Simulation summary

We ran hybrid DFT (HSE06) on a nearest-neighbor Cu_Zn–Sn_Zn pair in wurtzite zinc oxide (charge +2, spin 1/2, about C1 symmetry, nucleus: O with 1 Sn at 1.95 Å, 2 Zn at 2.04 Å and 1 Cu at 2.30 Å, 2.3 Å from the atom with the most spin) and found that its ¹⁷O HFC principal value Aii (lowest in magnitude) is 1.37 MHz, its ¹⁷O principal hyperfine coupling constant (middle by magnitude) is 2.84 MHz, its principal component of A(¹⁷O) with the largest absolute value is 3.61 MHz and its core-polarization contribution to the ¹⁷O isotropic hyperfine coupling constant is 0.16 MHz.
We ran DFT (r2SCAN) on diffusion of the pair of substitutional P and a vacancy on Si sites along the Σ11 (113)[1-10] symmetric tilt grain boundary in fluorite NiSi2 (remark: not checked against measurements) and found that its E_segr vs the same defect in bulk NiSi₂ (<0 = bound) is -0.85 eV.
We ran binary-encounter-Bethe (BEB) theory on Hartree-Fock orbitals with an ωB97M-V threshold on gaseous SiEtCl2 (name: dichloro(ethyl)silicon) (remark: this method missed its lab check) and found that its total electron-impact ionization cross section at the peak is 14.4 Å².
When the reaction of H₂O₂ with AlF₂(H₂O)–OAl(OH)₂(H₂O) (model compound for Al₂O₃) in water that cleaves the Al–O linkage but not the reagent's O–O bond (3 further explicit waters, etchant at 1 mol/L, a path on which the metal first binds the new group) is calculated with ωB97M-V/SMD//B3LYP-D4 (remark: this method missed its lab check; includes the metal's uptake of water; the metal may hold too few waters; forms with a further bridge, which can be much lower, were left out), the product-complex free energy at 25 °C, referenced to the free reactants is -2.0 kJ mol⁻¹.
We ran DFT (r2SCAN) on a Ga atom (with a share of the trapped electrons; neighbours O at 1.92, 1.92 and 2.07 Å; nearest metal Zn at 2.36 Å; 3.43 Å from the defect) at interstitial H (charge -1; as a hydroxyl; nearest metals Ga at 2.4 Å, Zn at 2.5 Å, Zn at 2.5 Å, Ga at 2.8 Å and Ga at 3.0 Å) in amorphous Ga-Zn oxide (Ga:Zn = 1:1) (remark: a learned potential made the glass; metals trap two of the electrons) and found that its ns(defect) − ns(no defect) within the same atom's sphere is 0.19.
We ran DFT (r2SCAN) on m-Hf₀.₅Zr₀.₅O₂ (space group P21/c) with uncompensated oxygen vacancies at 1.56% of oxygen sites (clamped to the polar phase's (111) plane at 0% biaxial strain, in its own lowest orientation, one quasi-random Hf16Zr16O63 cell) (remark: not checked against measurements; the monoclinic phase is strongly distorted) and found that its ΔE vs. polar Pca21 film is 31.8 meV per formula unit.
We ran DFT-PBEsol on Pca2₁ HfO₂ with 6.25% Y on cation sites, compensated by vacancies on 1.56% of O sites ((111) film at +3% biaxial strain, one quasi-random Hf30Y2O63 cell, lowest unconstrained path found for polarization reversal in 32 formula units) (remark: not checked against measurements) and found that its barrier height for polarization switching is 18.5 meV per formula unit.
We ran PBEsol ΔSCF on r2SCAN+rVV10 geometries on a C atom (in C6H16HfN2; bonded to 3 H and N; one of 2 alike) of the adsorbed product of the step O-H* + O-Hf(NEtMe)3* → (O)2Hf(NEtMe)2* + HNEtMe (earlier: Hf(NEtMe)4 binds at O-H and loses NEtMe as HNEtMe) on am-HfO₂ with a surface OH concentration of 6.7 per nm² (coverage 0.84 per nm²) (remark: not checked against measurements; one small patch, and a learned potential made the glass; the product may have lower forms) and found that its C 1s binding-energy shift relative to gas-phase Hf(NEtMe)4 (C bonded to 3 H and N), averaged over 4 atoms of this kind is -0.94 eV.
We ran r2SCAN+rVV10//rev-vdW-DF2 on the reaction PtO(Cp)* → PtO* + (Cp)* on Pt(111) (remark: this method puts whole depositions too far uphill; an adsorbate's ring lies on the surface, and has nearly left its metal) and found that its ΔE of reaction with adsorbates at infinite separation is -0.16 eV.
When AsH₃ adsorbate on Si(111) with a complete Si–Cl termination layer (coverage 0.87 per nm², intact) is calculated with r2SCAN+rVV10 (remark: not checked against measurements), the ΔE_ads (negative means binding) is -0.15 eV.
When the reaction C(CH3)3* → H* + CH2C(CH3)2(g) (β-hydride elimination; the group's β H atom goes to the Ge atom that bore the alkyl) at the two atoms of one dimer (Ge-C(CH3)3 and Ge-H) on hydrogen-passivated (2×1) reconstruction of the germanium (001) surface, outside the reaction site (2.56 nm² cell) is calculated with RPBE//r2SCAN+rVV10 (remark: not checked against measurements), the reaction energy ΔEr to the isolated products is 0.43 eV.
When the reaction N(surface) + 3 HCl(g) → 3 Cl(surface) + NH3(g) on initially bare VN(100), after replacing 1.5 N per nm² by 3 Cl each (0.67 nm² cell) is calculated with RPBE//r2SCAN+rVV10 (remark: not checked against measurements; its electronic state is in doubt), the average reaction energy from zero to this coverage is -1.70 eV.
When gaseous Ti2(thd)2(OiPr)6 (from the crystal with space group P-1, 1 formula unit per primitive cell, hypothetical packing copied from the Hf analogue, an ordered model of a disordered crystal) is calculated with rev-vdW-DF2, the molecular dipole moment is 0.00 D, the smallest harmonic vibrational wavenumber ν̃_min is 12 cm^-1, the average Ti–O bond length is 1.983 Å and the mean bridged Ti-Ti distance is 3.258 Å.
When a nearest-neighbor S_C–Ti_Si pair in 4H-silicon carbide (4H polytype, charge +1, spin 1/2, on the quasi-cubic site of C and the quasi-cubic site of Si, about Cs symmetry, nucleus: Ti with 4 C at 1.97 to 2.40 Å, 1 S at 2.39 Å and 1 Si at 2.64 Å, part of the defect and with the most spin) is calculated with PBEsol on HSE06 geometries (remark: transition-metal guests' couplings missed their lab check; not fully relaxed; much of the isotropic part may be the PAW potential's error; the orbital term is left out, and may be large), the ⁴⁷Ti Fermi contact term a_iso is 21.6 MHz.
We ran r2SCAN on r2SCAN+rVV10 geometries on a slab model of the monoclinic Hf₀.₅Zr₀.₅O₂ (1̄11) surface (P21/c, free-standing, 6 cation layers) (Hf and Zr in alternate planes, with 2 H2O taken up on each face, doped with 2 La for Hf and 1 O vacancy per 44 Å² cell, dopants in the second cation layer at the face with the higher vacuum level before doping) (remark: not checked against measurements) and found that its dopant solution energy (source: hexagonal La₂O₃, sink: monoclinic HfO₂) is 0.827 eV per La.
When the reaction AlCl3* → AlCl2* + Cl* on Al/Sc-terminated Al3Sc(111) precovered with 2.5 (MeCp) per nm² (2.03 nm² cell) is calculated with rev-vdW-DF2 (remark: this method missed its lab check on clean surfaces' barriers; the saddle has no imaginary mode on a rigid slab; the surface itself rearranges; the layer rearranges into a higher form than its reference, and a lower one may exist; may include a further rebuilding of the surface; the clean surface's cell may differ in width), the ΔΔE_TS (covered − clean, each vs. gas phase) is 0.37 eV.
When an O atom (bonded to C, and to Ta of the surface) of intact adsorbed acetone on clean cubic TaN(100) in a distorted geometry (coverage 0.65 per nm²) is calculated with RPBE ΔSCF on r2SCAN+rVV10 geometries (remark: not checked against measurements; the thin slab distorts; the surface is metastable, as it has a lower form; the slab is probably too thin, so it may be 0.4 eV off), the core-level O 1s binding-energy shift (relative to O bonded to C in gaseous acetone, after adding the adsorbate-free surface's work function) is -3.91 eV.
When the reaction AlH(CH3)2* → AlH(CH3)* + CH3* on Al-terminated γ-TiAl(110) precovered with 17.5 Al per nm² (1.37 nm² cell) is calculated with harmonic transition-state theory on RPBE//rev-vdW-DF2 (remark: the barrier may be far too high, as the top wasn't joined to the reactant; no saddle, as the path falls straight to the products), the base-10 logarithm of the per-site reverse rate constant in s⁻¹ at 300 °C and unit coverages is 7.4 and the log10 of the reactive sticking coefficient at 300 °C is -2.5.
When the product complex of the gas-phase ligand exchange Pt(acac)2 + AlI3 → Pt(acac)I + Al(acac)I2 (singlet; acac: acetylacetonate) is calculated with PBE0-D3(BJ)//ωB97X-D3(BJ) (remark: not checked against measurements), the H(298 K) − ΣH(free reactants, 298 K) is -212.5 kJ mol⁻¹.
We ran LAK on r2SCAN geometries on a Ga atom (bonded to 4 O at 1.81 to 1.85 Å) in amorphous GaZnO_x (Ga/Zn = 5/1) (defect-free, quenched sample 5) (remark: such values missed their lab check; a learned potential made the glass) and found that its nuclear quadrupole coupling constant C_Q of ⁷¹Ga is 13.3 MHz.
We ran DFT (r2SCAN) on an In atom (bonded to 5 O; 2.62 Å from the defect) at interstitial H (charge +1; as a hydroxyl; nearest metals Zn at 2.3 Å, In at 2.4 Å, In at 2.6 Å, In at 2.7 Å and In at 3.5 Å) in amorphous phase of In-Ga-Zn-O with 3:2:1 cation stoichiometry (remark: such values missed their lab check, which had only other elements; a learned potential made the glass) and found that its C_Q(¹¹⁵In) is 193 MHz and its electric field gradient asymmetry parameter is 0.45.
We ran hybrid DFT (HSE06) on In_Hf defect near the interface between amorphous HfO₂ and the amorphous InGa₃Zn₂O₈ beneath it (2.2 Å into the amorphous HfO2 from interface 2, at a site bonded to 6 O) (remark: one site in one model; this method missed its lab check) and found that its isotropic 17O hyperfine parameter at the most spin-polarized atom in charge state 0 is -48.6 MHz.
We ran optB88-vdW//rev-vdW-DF2 on HCO adsorbate on Ru(101̄5) with a preadsorbed chd density of 1.2 nm⁻² (1.69 nm² cell, chd: 1,3-cyclohexadiene) (remark: the same calculation in rev-vdW-DF2 missed its lab check on clean surfaces) and found that its energy of formation from CH₄(g), H₂O(g) and H₂(g) is 1.01 eV.
We ran DD-PBE0 on HSE06 geometries on a nearest-neighbor C_N–Hf_Al pair in 2H-aluminum nitride (charge -1, spin 1/2, about Cs symmetry, nucleus: Al with 4 N at 1.85 to 1.90 Å, 5.32 Å from the atom with the most spin, mean of 2 alike) and found that its atomic spin population (Voronoi partitioning) is 0.007 electrons.